First-principles data

Calculations on strontium- and tantalum-codoped Hf$_{0.5}$Zr$_{0.5}$O$_{2}$, space group Pbcn (No. 60), cation-site fractions 6.25% Sr and 12.5% Ta (fully relaxed Hf$_{13}$Zr$_{13}$Ta$_{4}$Sr$_{2}$O$_{64}$ supercell, one special quasi-random structure) with r2SCAN+rVV10 yield a mean Ta charge state from Bader partitioning, positive for electron loss of 3.04 e, a mean Hf charge state from Bader partitioning, positive for electron loss of 2.73 e, a mean Zr charge state from Bader partitioning, positive for electron loss of 2.69 e, a mean Sr charge state from Bader partitioning, positive for electron loss of 1.61 e and a mean O charge state from Bader partitioning, positive for electron loss of -1.34 e.
Calculations on HfO$_{2}$ in the antipolar Pbca structure, dual-substituted on the cation sublattice with 3.12% Ba and 6.25% Ta (fully relaxed Hf$_{29}$Ta$_{2}$BaO$_{64}$ supercell, one special quasi-random structure) with r2SCAN+rVV10 yield a mean Ta charge state from Bader partitioning, positive for electron loss of 3.04 e, a mean Hf charge state from Bader partitioning, positive for electron loss of 2.73 e, a mean Ba charge state from Bader partitioning, positive for electron loss of 1.54 e and a mean O charge state from Bader partitioning, positive for electron loss of -1.35 e.